{"compound": "Ir(111), with a quarter layer of O in fcc hollows (2×2)", "system": "surface Ir atom (bonded to H and 9 Ir, and to P of the adsorbate; 1.1 Å below the adsorbate-free surface's top heavy atom) beside reacted PH3 (split into HP (on Ir and O), OH (with O from the slab, with no bond to the surface) and H (on Ir)), coverage 0.98 per nm²", "method": "PBEsol ΔSCF on r²SCAN+rVV10 geometries", "remark": "its lab check passed, but had no case like this; other products may be lower", "Ir 4f7/2 binding energy (referenced to the Fermi level, calibrated to one measured line) [eV]": 60.77, "Ir 4f7/2 relative binding energy (substrate line set to zero) [eV]": -0.04}